Computed values

DD-r²SCAN predicts that the complex formed by a hydrogen interstitial and a nitrogen interstitial in baddeleyite-type hafnia (net spin 0 μB at charge +2 and 1 μB at charge +1, in a metastable form at charge +1) (remark: one charge is never the lowest (negative U); from an extrapolated curve; such values missed their lab check) has a relaxation energy (charge +1, from the geometry of charge +2) of 1.00 eV and a Huang Rhys factor (charge +1, from the geometry of charge +2) of 26.
DFT-HSE06 predicts that Se on Si's site next to interstitial O in diamond cubic Si in Fd-3m (net spin 1 μB at charge +1 and 0 μB at charge 0) (remark: such values missed their lab check) has a relaxation energy (charge +1, from the geometry of charge 0) of 0.02 eV, a Huang Rhys factor (charge +1, from the geometry of charge 0) of 0.78, an effective phonon energy (charge +1, along the +1/0 configuration coordinate) of 29 meV, a relaxation energy (charge 0, from the geometry of charge +1) of 0.02 eV, a Huang Rhys factor (charge 0, from the geometry of charge +1) of 0.76 and an effective phonon energy (charge 0, along the +1/0 configuration coordinate) of 28 meV.
DFT-HSE06 gives interstitial N in beta-Si3N4 in P63/m (net spin 0 μB at charge +1 and 1 μB at charge 0) (remark: such values missed their lab check) a relaxation energy (charge +1, from the geometry of charge 0) of 1.01 eV, a Huang Rhys factor (charge +1, from the geometry of charge 0) of 13, an effective phonon energy (charge +1, along the +1/0 configuration coordinate) of 72 meV, a relaxation energy (charge 0, from the geometry of charge +1) of 1.12 eV, a Huang Rhys factor (charge 0, from the geometry of charge +1) of 13 and an effective phonon energy (charge 0, along the +1/0 configuration coordinate) of 77 meV.
HISS gives the complex formed by substitutional scandium on the gallium site and a missing nitrogen atom in alpha-gallium(III) nitride (net spin 0 μB at charge +3 and 1 μB at charge +2, in a metastable form at charge +2) (remark: the pair isn't bound at some charges; such values missed their lab check) a relaxation energy (charge +3, from the geometry of charge +2) of 1.14 eV and a relaxation energy (charge +2, from the geometry of charge +3) of 1.07 eV.
DFT-HSE06 gives a copper interstitial in low quartz (silicon dioxide) (net spin 1 μB at charge 0 and 0 μB at charge -1, in a metastable form at charge 0) (remark: one charge is never the lowest (negative U); such values missed their lab check) a relaxation energy (charge 0, from the geometry of charge -1) of 1.12 eV, a Huang Rhys factor (charge 0, from the geometry of charge -1) of 38, an effective phonon energy (charge 0, along the 0/-1 configuration coordinate) of 22 meV, a relaxation energy (charge -1, from the geometry of charge 0) of 1.20 eV, a Huang Rhys factor (charge -1, from the geometry of charge 0) of 45 and an effective phonon energy (charge -1, along the 0/-1 configuration coordinate) of 21 meV.